{"formula": "alpha-alumina", "case": "O-Y pair (O_i–Y_Al), charge +1, C1 symmetry, local vibrational mode: the only one, mainly a stretch of O-O", "xc": "r2SCAN", "remark": "its lab check passed, but had no case like this", "harmonic ¹⁶O → ¹⁸O isotope shift for the defect O atom [cm^-1]": -30.5, "change in harmonic vibrational wavenumber when one ¹⁶O located 1.35 Å from the defect's oxygen is replaced by ¹⁸O [cm^-1]": -30.6}
{"formula": "shorted capacitor of polar (Pca21) Hf0.5Zr0.5O2 (001) on Ti-ended TiN(111) and under Ir(111)", "case": "8 cation planes thick, ordered alloy, rock-salt TiN and fcc Ir strained to fit the film, abrupt single-domain model, polarization counted from cubic fluorite, polarized away from the top interface, planes counted from the interface that the polarization points away from", "xc": "r2SCAN+rVV10", "remark": "not checked against measurements; the top electrode is strained by up to 6.9%; the film became distorted at an interface", "out-of-plane polar shift between the cation and anion sublattices at cation layer 2 [angstrom]": 0.19, "out-of-plane polar shift between the cation and anion sublattices at cation layer 3 [angstrom]": 0.21, "out-of-plane polar shift between the cation and anion sublattices at cation layer 4 [angstrom]": 0.20, "out-of-plane polar shift between the cation and anion sublattices at cation layer 5 [angstrom]": 0.20, "out-of-plane polar shift between the cation and anion sublattices at cation layer 6 [angstrom]": 0.20, "out-of-plane polar shift between the cation and anion sublattices at cation layer 7 [angstrom]": 0.12}
{"formula": "orthorhombic TiSi2 (titanium disilicide)", "sg": "Cmcm", "case": "boron trapped by the titanium vacancy, B surrounded by 3 Si and 3 Ti, with matrix Si pushed off the lattice sites", "xc": "r2SCAN+rVV10 on rescaled r2SCAN geometries", "remark": "not checked against measurements", "Eb of interstitial B to the vacancy (no ZPE, Eb > 0 for attraction) [eV]": 0.84, "Eb(B–vacancy) for interstitial B (positive = bound, incl. r²SCAN ZPE) [eV]": 0.88}
{"formula": "monoclinic hafnium oxide", "sg": "P21/c", "case": "Zr-Ti pair (ZrHf–TiHf), charge -2, spin 1, about C1 symmetry, nucleus: O with 1 Zr at 1.96 Å, 1 Hf at 2.05 Å and 1 Ti at 2.14 Å, 2.14 Å from the atom with the most spin", "xc": "r2SCAN on HSE06 geometries", "¹⁷O quadrupole coupling constant [MHz]": -0.53, "net spin within the atom's Voronoi cell [electrons]": 0.038}
{"formula": "the gas-phase abstraction MoCl4 + GeH3 → MoCl3 + GeH3Cl", "xc": "ωB97M-V//ωB97X-D3(BJ)", "Eckart transmission coefficient for the highest-energy transition state at 100 °C": 1, "Eckart transmission coefficient for the highest-energy transition state at 200 °C": 1, "Eckart transmission coefficient for the highest-energy transition state at 300 °C": 1, "Eckart transmission coefficient for the highest-energy transition state at 400 °C": 1}
{"formula": "the reaction (CH3)3CNH2* → CH3C(CH2)(CH3)NH2* + H* on Ru(0001) precovered with 1.9 chd per nm²", "case": "1.59 nm² cell, chd: 1,3-cyclohexadiene", "xc": "RPBE//rev-vdW-DF2", "remark": "the reactant is unbound in this method, so this means little", "reaction barrier measured from the adsorbed reactant [eV]": 1.04}
{"formula": "substitutional F at the O site in a-InGaZnO with In:Ga:Zn = 1:1:2", "case": "O site originally coordinated by two Ga (1.84, 1.88 Å) and one Zn (1.97 Å), Fermi level at the CBM, referenced to ½F2 and ½O2", "xc": "HSE06 (relaxed in HSE06)", "remark": "a learned potential made the glass; not checked against measurements; one site in one model; includes a lasting rearrangement of the glass", "E^f (q = +1) [eV]": -0.70}
{"formula": "adsorbed CH3CH(CH3)NCCH3 → adsorbed CH3C(CH3)NCCH3 + adsorbed H on θ-CuAl2(101) with Al/Cu termination", "xc": "harmonic transition-state theory on RPBE//rev-vdW-DF2", "log10 of the forward rate constant in s⁻¹ at 200 °C": -1.1, "log10 of the forward rate constant in s⁻¹ at 300 °C": 1.3, "log10 of the forward rate constant in s⁻¹ at 400 °C": 3.0, "log10 of the reverse rate coefficient in s⁻¹ per surface site at 300 °C, for unit coverages of the reacting species": 6.6}
{"formula": "gaseous InH(NH2)", "case": "name: amidohydridoindium", "xc": "binary-encounter-Bethe (BEB) theory on G0W0 levels//ωB97X-D3(BJ)", "remark": "not checked against measurements", "total electron ionization cross section at 8 eV [Å²]": 0.0283, "total electron ionization cross section at 10 eV [Å²]": 0.435, "total electron ionization cross section at 12 eV [Å²]": 1.08, "total electron ionization cross section at 15 eV [Å²]": 2.14, "total electron ionization cross section at 20 eV [Å²]": 3.79, "total electron ionization cross section at 30 eV [Å²]": 5.93}
{"formula": "O-site F in amorphous In-Zn mixed oxide ([In]:[Zn] = 2:1)", "case": "at the oxygen position bound to indium at 2.11, 2.14 and 2.16 Å and to zinc at 2.39 Å before defect formation", "xc": "DD-PBE0", "remark": "a learned potential made the glass; not checked against measurements; one site in one model", "Fermi level, counted upwards from the conduction band minimum, at which the ion takes two electrons and parts into a neutral O vacancy and a distant ion (charge +1) [eV]": 1.09}
{"formula": "F-covered Ag(100) at a coverage of 0.8 F atoms/nm², starting from the clean surface", "case": "removal of one surface atom as Ag(g), lateral cell area of 1.33 nm²", "xc": "RPBE//r2SCAN+rVV10", "remark": "not checked against measurements; an upper bound", "energy required for removal at the least strongly held site found, any ligands being taken from the surface [eV]": 2.19}
{"formula": "amorphous In-Zn-O with In:Zn = 1:1", "case": "O atom (bonded to 2 In and 1 Zn at 1.99 to 2.14 Å), non-defective cell, melt-quench realization 5", "xc": "LAK on r2SCAN geometries", "remark": "such values missed their lab check; a learned potential made the glass", "¹⁷O quadrupolar coupling constant C_Q [MHz]": 4.57}
{"formula": "zircon-type ZrSiO4", "case": "Pd-on-Zr substitution (PdZr)", "xc": "HSE06", "E_ZPL (electron capture, initial charge -1) [eV]": 3.62, "reorganization energy for electron capture by the q = -1 defect [eV]": 1.29, "mean phonon energy ħω for electron capture at q = -1 [meV]": 84, "lower bound on the HR factor for electron capture at charge -1": 15.3, "classical electron capture barrier for charge state -1 [eV]": 1.06, "peak emission energy Eem for electron capture at charge -1 (if radiative) [eV]": 2.33}
{"formula": "elementary step NH2* + * → NH* + H* on NiAl(100) with Al termination", "xc": "harmonic transition-state theory on RPBE//rev-vdW-DF2", "log10 of the forward rate constant in s⁻¹ at 200 °C": 0.9, "log10 of the forward rate constant in s⁻¹ at 300 °C": 3.1, "log10 of the forward rate constant in s⁻¹ at 400 °C": 4.6, "log10 of the reverse rate coefficient in s⁻¹ per surface site at 300 °C, for unit coverages of the reacting species": 5.2}
{"formula": "Rh(acac)(CO)2* → Rh(CO)2* + acac* on Rh(111)/C2H5 (5.1 C2H5 per nm²)", "case": "1.57 nm² cell, acac: acetylacetonate", "xc": "harmonic transition-state theory on rev-vdW-DF2", "remark": "this method missed its lab check on clean surfaces' barriers; the barrier may be too high, as the path starts above the reactants' lowest state; a lower path may have been missed; may be too fast, as any rise to the separated fragments isn't counted", "log10 of the forward rate constant in s⁻¹ at 200 °C": -11.5, "log10 of the forward rate constant in s⁻¹ at 300 °C": -7.4, "log10 of the forward rate constant in s⁻¹ at 400 °C": -4.5, "log10 of the unblocked reaction probability per gas-surface encounter at 300 °C (no blocking by the layer)": -12.9}
{"formula": "HfSSe (S-Hf-Se from the bottom) on HfS2 bilayer midway between AbC AbC and AbC BcA stacking", "case": "stacking listed bottom to top, anions in uppercase, layers strained to a common in-plane lattice constant", "xc": "r2SCAN+rVV10", "remark": "not checked against measurements", "bilayer energy minus that of the AbC AbC stacking sequence [meV per unit cell]": 22.77, "vertical distance between the nearest atomic planes of adjacent layers [angstrom]": 3.173, "potential step (top vacuum minus bottom vacuum) [mV]": -35.1}